Calculated properties

Calculations on the band of the symmetric C-H stretch of CH2 bonded to two C (one mode per cell) at the reacting site after the step N-H* + Ru(EtCp)(dmpd) → N-Ru(EtCp)* + Hdmpd (dmpd = 2,4-dimethylpentadienyl) on β-Si3N4(0001) with 6.0 NH2 and 6.0 NH per nm² (1.5 nm² cell) with DFT (PBEsol) (remark: not checked against measurements; the product may have lower forms; rough, from few k-points) yield an infrared intensity (per cell, summed over both in-plane directions) of 18 km/mol.
With r2SCAN+rVV10, we obtain for the reaction 1/2 O2(g) → O(surface) on O-covered CoSi2(111), Si-Co-Si trilayer terminated (3.6 O per nm², starting from the bare surface) (A = 1.10 nm² per surface cell) (remark: not checked against measurements; a rebuilt layer, which a real surface needn't reach) a mean reaction energy (from zero up to this coverage) of -3.69 eV and a mean reaction energy (from 0.9 per nm² up to this coverage) of -4.01 eV.
With CCSD(T)//ωB97X-D3(BJ), we obtain for the gas-phase EI fragmentation pathway TaCl2Br3 + e⁻ → TaCl2Br2 + Br⁺ + 2e⁻ (remark: not checked against measurements) a thermochemical threshold energy at 0 K of 14.52 eV.
Calculations on a substitutional N impurity at the O site next to a substitutional Ag impurity at the Zn site in wurtzite zinc(II) oxide in P6_3mc (lowest-energy structure taken separately for each charge) with r2SCAN meta-GGA (remark: not checked against measurements) yield a relaxation volume (charge -1, Fermi level at the valence band top) of 6.9 Å³, a relaxation volume (charge -1, Fermi level at the conduction band bottom) of 5.2 Å³, a slope of the formation energy with tensile biaxial strain in the (001) plane (charge -1, Fermi level at the valence band top) of -96 meV/% and a slope of the formation energy with tensile strain under uniaxial stress along [100] (charge -1, Fermi level at the valence band top) of -25 meV/%.